Relaxed structures from a DFT study of interstitial Na at the perfect screw dislocation in CdTe (F-43m)

They can include metastable forms and reference structures, such as a clean host or a free molecule. Learned potentials proposed many of the starting structures, and made any amorphous part.

The defect in the dipole's cell (Cd288NaTe288), relaxed in r2SCAN:
577
Lattice="24.4714 -22.6404 2.3182 23.7863 22.6404 -2.3204 0 0 18.5481" pbc="T T T"
Cd 33.034 11.861 -0.899
Cd 30.333 8.093 -0.809
Cd 16.961 11.665 -0.847
Te 16.989 14.493 -0.827
Te 27.67 7.115 -0.672
Cd 22.305 7.97 -0.656
Te 22.317 10.808 -0.653
Te 30.351 10.924 -0.73
Cd 24.983 11.782 -0.625
Te 24.98 14.617 -0.472
Cd 19.635 15.478 -0.548
Cd 27.645 15.595 -0.523
Te 19.635 18.311 -0.303
Te 27.588 18.424 -0.231
Cd 22.274 19.328 -0.17
Te 2.278 -0.467 0.244
Cd 45.14 0.413 0.347
Cd 4.935 0.513 0.288
Cd 14.456 -3.307 0.48
Te 42.478 -0.579 0.502
Te 10.297 -0.437 0.508
Te 36.098 -4.143 0.562
Te 4.897 3.34 0.552
Cd 7.563 4.291 0.749
Cd 39.762 4.201 0.793
Te 7.566 7.126 0.803
Cd 37.128 0.428 0.899
Cd 36.047 -6.996 0.982
Te 37.08 3.262 1.043
Te 39.737 7.036 0.983
Cd 10.253 8.02 1.079
Cd 34.38 8.048 1.247
Cd 12.917 11.821 1.153
Te 12.943 3.246 1.288
Te 15.613 7.013 1.345
Cd 11.921 -6.955 1.407
Cd 12.919 0.409 1.399
Te 34.372 10.886 1.392
Cd 15.627 4.172 1.529
Cd 31.659 4.346 1.518
Te 31.685 7.17 1.498
Te 18.295 10.779 1.505
Te 9.25 -7.942 1.61
Cd 18.291 7.943 1.551
Cd 29.001 11.836 1.608
Te 11.934 -4.121 1.725
Te 34.387 -0.193 1.686
Te 20.992 3.243 1.729
Te 29.01 3.357 1.734
Te 23.657 7.055 1.67
Cd 26.323 8.029 1.655
Te 26.333 10.864 1.688
Cd 20.963 11.739 1.658
Te 18.349 -0.571 1.849
Cd 23.654 4.221 1.787
Te 20.957 14.576 1.789
Te 28.999 14.67 1.779
Cd 38.616 -3.366 1.908
Cd 29.006 0.535 1.945
Cd 23.622 15.543 1.852
Cd 6.464 -3.233 1.978
Cd 34.1 -2.927 1.986
Te 26.367 -0.466 2.041
Cd 21.006 0.412 1.972
Cd 26.226 19.357 2.11
Te 23.565 18.372 2.151
Te 23.833 -4.277 2.464
Cd 18.522 -3.354 2.516
Cd 26.47 -3.276 2.455
Te 31.763 -4.227 2.602
Te 46.506 -0.514 2.643
Te 6.282 -0.443 2.587
Cd 0.914 0.471 2.581
Cd 24.001 -18.419 2.837
Cd 23.946 -7.102 2.774
Te 15.87 -4.3 2.805
Cd 8.929 0.535 2.831
Te 21.332 -19.394 2.91
Te 26.673 -11.781 2.947
Te 21.283 -8.067 2.852
Te 29.342 -7.981 2.855
Cd 41.066 0.36 2.857
Te 23.997 -15.584 2.965
Cd 26.668 -14.619 2.973
Cd 21.298 -10.899 2.98
Cd 29.344 -10.824 3.03
Cd 32.035 -7.084 2.992
Cd 18.631 -14.677 3.092
Te 18.626 -11.843 3.15
Cd 15.925 -7.118 3.106
Te 38.419 -0.687 3.142
Te 41.082 3.204 3.088
Te 8.918 3.359 3.078
Te 34.719 -11.776 3.244
Te 37.384 -7.978 3.341
Cd 38.397 8.021 3.32
Cd 35.737 4.236 3.397
Te 11.593 7.058 3.422
Cd 13.258 -10.803 3.507
Te 35.723 7.075 3.539
Te 14.268 10.824 3.488
Cd 11.594 4.214 3.573
Cd 14.274 7.983 3.637
Te 13.256 -7.966 3.682
Cd 33.037 11.852 3.734
Cd 40.115 -7.228 3.781
Te 14.304 -0.658 3.842
Te 33.022 3.46 3.836
Cd 30.344 8.078 3.843
Cd 16.948 11.723 3.813
Te 16.96 3.2 3.874
Te 19.635 7.006 3.882
Te 30.356 10.912 3.912
Te 16.945 14.556 3.859
Cd 7.889 -7.02 3.956
Cd 32.936 0.666 4.025
Cd 19.627 4.167 4.026
Te 27.677 7.109 3.971
Cd 22.301 7.978 3.98
Te 22.311 10.815 3.978
Cd 24.979 11.785 4.011
Te 40.049 -4.453 4.076
Cd 16.95 0.353 4.121
Te 25.012 3.297 4.116
Cd 27.67 4.278 4.063
Cd 19.602 15.517 4.106
Cd 27.639 15.593 4.113
Cd 10.468 -3.175 4.169
Te 24.972 14.62 4.161
Te 7.823 -4.183 4.261
Cd 42.686 -3.466 4.281
Te 22.379 -0.517 4.318
Te 30.345 -0.417 4.292
Cd 25.032 0.469 4.358
Te 19.516 18.357 4.382
Te 27.582 18.422 4.402
Cd 22.191 19.308 4.474
Te 27.787 -4.25 4.806
Cd 22.523 -3.324 4.783
Te 19.871 -4.305 4.851
Cd 30.384 -3.2 4.867
Te 2.273 -0.472 4.873
Cd 4.933 0.509 4.921
Cd 45.14 0.396 5.002
Te 25.352 -19.341 5.147
Te 25.297 -8.034 5.105
Cd 14.456 -3.307 5.117
Te 42.438 -0.607 5.148
Te 10.297 -0.438 5.145
Cd 19.97 -18.466 5.241
Cd 28.021 -18.37 5.191
Cd 19.941 -7.127 5.168
Cd 27.966 -7.077 5.152
Te 4.895 3.336 5.187
Te 28.023 -15.534 5.294
Cd 22.641 -14.668 5.289
Te 22.643 -11.831 5.297
Cd 25.311 -10.869 5.258
Te 33.452 -7.941 5.332
Te 19.968 -15.631 5.398
Cd 30.696 -14.573 5.427
Te 30.714 -11.732 5.36
Te 17.275 -8.066 5.417
Te 36.419 -4.151 5.438
Cd 39.727 4.206 5.404
Cd 7.562 4.289 5.385
Te 7.566 7.125 5.439
Cd 17.281 -10.897 5.478
Cd 33.401 -10.795 5.54
Cd 37.056 0.375 5.535
Te 39.729 7.039 5.616
Cd 36.137 -6.958 5.69
Te 37.066 3.225 5.679
Cd 10.251 8.022 5.715
Te 14.598 -11.785 5.797
Cd 12.947 11.748 5.805
Te 12.942 3.246 5.924
Cd 34.382 8.045 5.882
Cd 11.921 -6.958 6.043
Cd 12.919 0.409 6.035
Te 15.611 7.014 5.979
Te 34.374 10.882 6.028
Te 18.295 10.784 6.136
Te 9.251 -7.949 6.247
Cd 15.626 4.173 6.164
Cd 31.683 4.32 6.207
Te 31.695 7.147 6.151
Cd 18.287 7.947 6.184
Cd 29 11.835 6.243
Na 40.175 -2.503 6.32
Te 34.347 -0.315 6.282
Te 23.656 7.058 6.303
Cd 26.322 8.03 6.292
Te 26.332 10.866 6.322
Cd 20.962 11.749 6.29
Te 11.934 -4.124 6.362
Cd 34.1 -3.101 6.416
Te 20.99 3.247 6.361
Te 29.024 3.349 6.386
Cd 23.653 4.224 6.422
Te 20.956 14.587 6.416
Te 28.997 14.669 6.413
Te 18.35 -0.568 6.485
Cd 23.624 15.549 6.489
Cd 6.458 -3.233 6.613
Cd 21.007 0.416 6.608
Cd 29.03 0.528 6.625
Te 26.391 -0.476 6.696
Cd 26.216 19.359 6.738
Te 23.553 18.378 6.772
Te 23.874 -4.27 7.12
Te 31.739 -4.25 7.19
Cd 18.522 -3.351 7.154
Cd 26.528 -3.286 7.15
Te 6.279 -0.444 7.222
Cd 0.919 0.465 7.211
Te 46.511 -0.523 7.283
Cd 23.952 -7.096 7.414
Te 15.87 -4.299 7.442
Te 21.312 -19.41 7.546
Cd 23.986 -18.432 7.475
Te 21.289 -8.063 7.49
Te 29.333 -7.997 7.488
Cd 8.927 0.533 7.467
Te 23.989 -15.595 7.602
Cd 26.66 -14.628 7.609
Te 26.666 -11.79 7.582
Cd 21.298 -10.896 7.617
Cd 32.024 -7.102 7.599
Cd 41.108 0.494 7.569
Cd 18.626 -14.677 7.726
Cd 29.338 -10.838 7.663
Cd 15.925 -7.118 7.743
Te 41.065 3.295 7.733
Te 8.916 3.357 7.714
Te 18.626 -11.842 7.786
Te 34.725 -11.773 7.886
Cd 37.481 -3.297 7.891
Te 38.327 -0.489 7.926
Te 37.446 -8.048 8
Cd 35.732 4.226 8.028
Cd 38.393 8.014 7.961
Cd 13.26 -10.805 8.145
Te 11.593 7.055 8.058
Cd 11.592 4.211 8.209
Te 35.72 7.066 8.174
Te 14.278 10.803 8.155
Te 13.257 -7.968 8.318
Cd 14.279 7.963 8.284
Cd 16.953 11.729 8.442
Cd 33.037 11.852 8.368
Cd 40.09 -7.096 8.482
Te 14.302 -0.658 8.477
Te 16.957 3.201 8.509
Te 33.058 3.344 8.489
Te 19.633 7.007 8.513
Cd 30.343 8.079 8.48
Te 30.356 10.912 8.546
Te 16.956 14.567 8.494
Cd 7.887 -7.022 8.589
Te 27.677 7.109 8.606
Cd 22.298 7.981 8.612
Te 22.31 10.819 8.608
Cd 24.978 11.788 8.645
Cd 33.041 0.52 8.722
Te 25.01 3.297 8.749
Cd 19.625 4.168 8.659
Cd 27.668 4.277 8.703
Cd 19.621 15.504 8.748
Cd 27.639 15.597 8.747
Cd 10.464 -3.177 8.804
Cd 16.947 0.354 8.754
Te 24.972 14.623 8.796
Te 40.068 -4.28 8.928
Te 7.819 -4.185 8.894
Te 22.381 -0.517 8.952
Te 30.398 -0.435 8.957
Cd 25.035 0.469 8.995
Te 27.576 18.426 9.031
Cd 42.752 -3.329 9.103
Te 19.581 18.336 9.081
Cd 22.238 19.326 9.123
Cd 22.526 -3.324 9.419
Te 19.874 -4.303 9.486
Te 27.928 -4.222 9.473
Te 2.274 -0.471 9.508
Cd 30.581 -3.202 9.582
Cd 45.156 0.437 9.627
Cd 4.933 0.508 9.557
Te 25.316 -8.019 9.741
Te 25.348 -19.346 9.781
Cd 28.017 -18.374 9.826
Cd 19.942 -7.126 9.804
Cd 27.982 -7.053 9.789
Cd 14.453 -3.307 9.752
Te 42.486 -0.551 9.778
Te 10.294 -0.441 9.782
Te 4.894 3.335 9.822
Cd 19.986 -18.446 9.884
Te 28.018 -15.539 9.93
Cd 22.648 -14.655 9.925
Te 22.653 -11.819 9.932
Cd 25.323 -10.855 9.894
Te 19.973 -15.612 10.034
Te 30.704 -11.742 9.996
Te 33.41 -7.952 9.973
Cd 7.56 4.284 10.021
Cd 30.691 -14.583 10.064
Cd 17.28 -10.898 10.115
Te 17.276 -8.066 10.053
Cd 39.751 4.238 10.116
Te 7.563 7.12 10.076
Cd 33.385 -10.801 10.177
Cd 36.139 -7.149 10.314
Te 36.297 -4.3 10.269
Te 39.739 7.069 10.264
Te 14.597 -11.789 10.435
Cd 37.05 0.531 10.394
Te 37.061 3.34 10.366
Cd 10.249 8.014 10.351
Cd 34.378 8.044 10.515
Cd 12.938 11.726 10.466
Te 12.941 3.243 10.561
Te 15.613 7.006 10.628
Cd 11.922 -6.959 10.679
Cd 12.916 0.407 10.671
Te 34.372 10.882 10.663
Cd 15.626 4.166 10.804
Cd 31.695 4.295 10.814
Te 31.697 7.127 10.776
Cd 18.288 7.944 10.818
Te 18.298 10.782 10.766
Te 9.252 -7.95 10.88
Te 23.654 7.057 10.932
Cd 26.319 8.031 10.924
Cd 20.967 11.74 10.93
Cd 29 11.841 10.874
Te 11.932 -4.125 10.995
Te 34.421 -0.425 11.047
Te 20.987 3.244 10.992
Te 29.029 3.342 11.017
Te 26.333 10.867 10.954
Te 28.999 14.674 11.045
Te 18.345 -0.569 11.118
Cd 23.648 4.224 11.052
Te 20.966 14.575 11.06
Cd 23.629 15.553 11.127
Cd 6.453 -3.233 11.247
Cd 21.002 0.414 11.237
Te 26.4 -0.474 11.327
Cd 29.047 0.519 11.271
Cd 38.745 -3.434 11.427
Te 23.571 18.38 11.425
Cd 26.23 19.364 11.379
Te 23.894 -4.264 11.747
Cd 18.516 -3.352 11.785
Cd 26.552 -3.286 11.762
Cd 0.93 0.474 11.849
Te 31.969 -4.187 11.911
Te 46.525 -0.507 11.908
Te 6.277 -0.445 11.86
Cd 23.959 -7.09 12.048
Cd 24.007 -18.411 12.111
Te 21.296 -8.056 12.125
Te 29.351 -7.973 12.123
Te 15.866 -4.3 12.077
Cd 34.57 -3.092 12.127
Cd 8.926 0.531 12.105
Te 21.333 -19.375 12.185
Te 23.999 -15.576 12.238
Cd 26.671 -14.612 12.246
Te 26.678 -11.774 12.218
Cd 41.086 0.383 12.164
Cd 21.307 -10.888 12.253
Cd 29.35 -10.815 12.299
Cd 32.03 -7.038 12.261
Cd 18.639 -14.662 12.37
Te 18.633 -11.829 12.423
Cd 15.924 -7.119 12.38
Te 41.098 3.225 12.375
Te 8.915 3.355 12.351
Te 34.716 -11.782 12.521
Te 38.465 -0.675 12.479
Cd 38.399 8.029 12.611
Te 37.437 -8.078 12.68
Cd 35.705 4.285 12.715
Te 11.59 7.05 12.696
Cd 13.258 -10.807 12.782
Cd 11.591 4.207 12.847
Te 35.714 7.113 12.829
Te 14.28 10.793 12.808
Cd 14.275 7.954 12.932
Te 13.256 -7.969 12.955
Cd 33.036 11.853 13.004
Te 14.299 -0.66 13.114
Te 16.956 3.197 13.15
Te 33.039 3.374 13.133
Te 19.636 6.996 13.143
Cd 30.34 8.083 13.095
Cd 16.965 11.684 13.092
Cd 40.106 -7.196 13.155
Cd 7.891 -7.021 13.224
Te 27.674 7.11 13.237
Cd 22.301 7.971 13.248
Te 22.319 10.807 13.243
Te 30.354 10.915 13.177
Te 16.974 14.516 13.164
Cd 19.625 4.159 13.293
Cd 27.665 4.278 13.326
Cd 24.984 11.786 13.279
Cd 10.466 -3.176 13.438
Cd 16.944 0.35 13.391
Cd 33.036 0.554 13.354
Te 25.005 3.3 13.379
Te 24.984 14.62 13.428
Cd 19.626 15.498 13.389
Cd 27.648 15.599 13.383
Te 7.822 -4.183 13.525
Te 40.132 -4.388 13.647
Te 22.374 -0.514 13.582
Te 30.4 -0.443 13.6
Cd 25.028 0.472 13.615
Te 19.592 18.323 13.727
Te 27.596 18.428 13.666
Cd 42.752 -3.335 13.752
Cd 22.238 19.323 13.771
Cd 22.52 -3.323 14.034
Te 19.87 -4.303 14.115
Te 27.917 -4.223 14.104
Te 2.278 -0.466 14.148
Cd 30.575 -3.236 14.185
Cd 4.937 0.512 14.197
Cd 45.172 0.432 14.262
Te 25.358 -19.337 14.418
Te 25.314 -8.019 14.377
Cd 19.944 -7.124 14.44
Cd 27.979 -7.052 14.42
Cd 14.45 -3.309 14.388
Te 42.513 -0.558 14.406
Te 10.293 -0.441 14.42
Cd 19.984 -18.448 14.528
Cd 28.025 -18.369 14.463
Cd 25.323 -10.855 14.531
Te 36.102 -4.148 14.518
Te 4.898 3.339 14.461
Te 28.021 -15.533 14.566
Cd 22.65 -14.655 14.563
Te 22.654 -11.818 14.57
Te 30.703 -11.738 14.632
Te 33.389 -7.955 14.614
Te 19.977 -15.613 14.674
Cd 30.693 -14.578 14.701
Te 17.278 -8.061 14.69
Cd 39.757 4.202 14.718
Cd 7.564 4.292 14.659
Te 7.567 7.127 14.713
Cd 17.284 -10.892 14.754
Cd 33.386 -10.804 14.815
Cd 36.061 -6.985 14.89
Cd 37.061 0.431 14.864
Te 39.737 7.039 14.897
Te 37.074 3.265 14.964
Cd 10.254 8.023 14.988
Te 14.6 -11.776 15.076
Cd 12.926 11.807 15.074
Te 12.94 3.24 15.2
Cd 34.371 8.066 15.172
Cd 11.921 -6.959 15.316
Cd 12.916 0.404 15.31
Te 15.613 7 15.273
Te 34.369 10.9 15.307
Cd 15.626 4.16 15.447
Cd 31.658 4.341 15.43
Te 31.683 7.165 15.409
Te 18.319 10.742 15.404
Te 9.25 -7.948 15.518
Cd 18.299 7.909 15.458
Cd 29 11.84 15.51
Te 11.929 -4.125 15.633
Te 20.985 3.247 15.632
Te 29.012 3.347 15.648
Te 23.654 7.058 15.574
Cd 26.32 8.033 15.558
Te 26.332 10.868 15.594
Cd 20.98 11.721 15.566
Te 34.421 -0.449 15.66
Cd 23.648 4.224 15.688
Te 20.989 14.554 15.686
Te 28.998 14.674 15.686
Cd 38.571 -3.324 15.841
Te 18.343 -0.57 15.755
Cd 23.644 15.543 15.762
Cd 6.471 -3.229 15.882
Cd 20.999 0.416 15.871
Cd 29.026 0.521 15.885
Te 26.378 -0.466 15.956
Te 23.607 18.372 16.049
Cd 26.258 19.366 16.012
Te 23.86 -4.272 16.372
Cd 18.515 -3.353 16.418
Cd 26.504 -3.279 16.362
Te 6.28 -0.441 16.499
Cd 0.93 0.471 16.492
Te 31.936 -4.186 16.559
Cd 34.587 -3.191 16.644
Te 46.526 -0.511 16.554
Cd 24.012 -18.41 16.75
Cd 23.955 -7.097 16.684
Te 15.865 -4.299 16.713
Cd 8.927 0.537 16.743
Te 21.343 -19.379 16.823
Te 21.291 -8.062 16.762
Te 29.337 -7.979 16.76
Cd 41.11 0.369 16.769
Te 24.001 -15.576 16.876
Cd 26.672 -14.613 16.883
Te 26.675 -11.775 16.856
Cd 21.302 -10.895 16.891
Cd 29.347 -10.819 16.935
Cd 32.008 -7.028 16.894
Cd 18.631 -14.672 17.006
Cd 15.924 -7.117 17.017
Te 38.455 -0.646 17.049
Te 41.095 3.214 17.002
Te 8.917 3.36 16.989
Te 18.629 -11.838 17.061
Te 34.722 -11.772 17.156
Te 37.392 -7.987 17.248
Cd 38.399 8.017 17.238
Cd 35.728 4.243 17.308
Te 11.591 7.055 17.332
Cd 13.259 -10.8 17.423
Te 14.261 10.827 17.418
Cd 11.594 4.212 17.484
Te 35.721 7.081 17.454
Te 13.255 -7.963 17.594
Cd 14.268 7.985 17.557
Te 33.026 3.435 17.735
Cd 40.074 -7.149 17.763
Te 14.303 -0.659 17.754
Te 16.961 3.194 17.79
Te 19.639 6.997 17.798
Cd 7.89 -7.02 17.863
Cd 32.997 0.629 17.88
Cd 19.63 4.159 17.94
Cd 16.95 0.348 18.033
Te 25 3.301 18.019
Cd 27.658 4.284 17.96
Te 40.001 -4.332 18.102
Cd 10.467 -3.174 18.08
Te 7.823 -4.182 18.169
Te 22.364 -0.516 18.219
Te 30.385 -0.43 18.214
Cd 25.014 0.474 18.25
Cd 42.649 -3.357 18.336
Te 27.823 -4.241 18.718
Cd 22.505 -3.324 18.668
Te 19.858 -4.308 18.752
Cd 30.443 -3.233 18.759
Te 25.304 -8.028 19.017
Te 25.358 -19.34 19.058
Cd 28.025 -18.37 19.101
Cd 19.939 -7.129 19.076
Cd 27.972 -7.068 19.061
Cd 19.98 -18.457 19.158
Te 28.02 -15.535 19.204
Cd 22.647 -14.661 19.2
Te 22.649 -11.825 19.208
Cd 25.318 -10.864 19.17
Te 33.382 -7.964 19.238
Te 19.975 -15.621 19.309
Cd 30.693 -14.58 19.338
Te 30.698 -11.74 19.271
Te 17.273 -8.067 19.327
Cd 17.281 -10.898 19.39
Cd 33.382 -10.815 19.45
Te 14.598 -11.787 19.71
